| Compound | Space group | System | measured | Theory | Remark | Result |
|---|---|---|---|---|---|---|
| trigonal La₂EuO₃ | No. 164 | (0001) surface | - | r2SCAN+rVV10 | - | work function 2.94 eV |
| RuAsTe | P21/c | - | - | r2SCAN+rVV10 | - | G-modulus 95 GPa; Young's modulus (Y) 231 GPa |
| Li24Nb7SbO32 | R3m | - | - | HSE | - | E_form -2.42 eV per atom |
| hexagonal Ba₃(BO₃)As | No. 194 | - | - | r2SCAN+rVV10 | - | E_form -2.58 eV per atom |
| monoclinic Ca₂ZnGa₃ | No. 8 | - | - | r²SCAN | - | mass per unit volume 4.73 g/cm3; E_hull (compound itself excluded from the hull) -1 meV atom⁻¹; atomisation energy per atom 2.91 eV per atom; density of states at the Fermi level 0.31 per eV per atom |
| Bi5Ir2O12 | C2/m | neutral O vacancy | - | r2SCAN+rVV10 | - | ΔM_tot per vacancy 0.42 Bohr magnetons |
| orthorhombic Hf₂AlSi | No. 38 | - | - | r²SCAN | - | magnetization M 0.00 μB per atom |
| Sr2Ta2O7 | Cmcm | - | - | r2SCAN+rVV10 | - | bulk elastic modulus 141 GPa |
| ε1-Cu₃Ge | - | - | - | r2SCAN+rVV10 | - | E_form 0.00 eV per atom |
| tetragonal YMn₂Ga₅ | No. 139 | - | - | r²SCAN | - | mean atomic volume 16.7 Å³ per atom |
| monoclinic Hg₅Se | No. 12 | - | - | r2SCAN+rVV10 | - | mean atomic volume 25.1 Å³ per atom |
| monoclinic Ag₂SnSe₃ | No. 9 | - | Ag2SnSe3 (cubic): density 7.02 g/cm³ (synthesized at 6.5 GPa and 1000 C) | r2SCAN+rVV10 | - | mass per unit volume 5.93 g/cm3; E_hull (compound itself excluded from the hull) 28 meV atom⁻¹; atomisation energy per atom 3.24 eV per atom |
| A15 Mo₃Ir | - | - | - | GGA-PBEsol | - | mass per unit volume 13.23 g/cm3; E_hull (compound itself excluded from the hull) 71 meV atom⁻¹; density of states at the Fermi level 1.22 per eV per atom |
| tetragonal Sc₅AsSe₄ | No. 87 | - | - | r²SCAN | - | magnetization M 0.00 μB per atom |
| monoclinic SrYBiSe₄ | No. 10 | - | - | r2SCAN+rVV10 | - | E_form -1.61 eV per atom |
| tetragonal MnCo₈ | No. 139 | face: (0 0 1) | - | r²SCAN | - | weighted surface energy of the Wulff shape 2.44 J/m²; fraction of the Wulff shape covered by the predominant {hkl} family 33 %; particle flatness (Wulff model) 1; elongation of the crystal's equilibrium form 1.01; sphericity of the Wulff shape 0.96; E_f of a 5 nm nanoparticle 0.205 eV per atom |
| hexagonal V₁₈Ga₆C₁₂O | No. 189 | nonmagnetic calculation | - | r²SCAN | - | mean atomic volume 10.8 Å³ per atom |
| orthorhombic FeCo₃Ge | No. 63 | (001) surface | - | r²SCAN | - | work function 4.69 eV |
| orthorhombic SbAsSe₃ | No. 62 | - | - | HSE | - | calculated direct band gap 0.98 eV |
| Cu2ZnIn2S5 | Cm | (20-1) surface | - | r²SCAN | - | γ_surf 0.57 J/m² |
| orthorhombic SrNi₅As₃ | No. 63 | Hᵢ | - | r²SCAN | in a cell of 36 atoms | E_b of one added H atom -0.17 eV; lattice volume expansion due to a single hydrogen interstitial 3.6 Å³ |
| TiMoC2 | P63/mmc | - | - | r²SCAN | - | mean atomic volume 10.1 Å³ per atom |
| monoclinic ScZr₅N₆ | No. 12 | dilute-limit Cd incorporation | - | r²SCAN | - | Zr-site substitutional solution enthalpy of Cd 1.71 eV; Zr-site substitutional solution enthalpy of Cd at solute saturation 1.71 eV; ΔV per Cd-for-Zr substitution 2.5 Å³ |
| tetragonal ZrAu₂ | No. 139 | - | - | r2SCAN+rVV10 | - | elongation of the crystal's equilibrium form 1.22; particle flatness (Wulff model) 1; fraction of the Wulff shape covered by the predominant {hkl} family 48 %; weighted surface energy of the Wulff shape 1.72 J/m²; E_f of a 5 nm nanoparticle -0.380 eV per atom; sphericity of the Wulff shape 0.92 |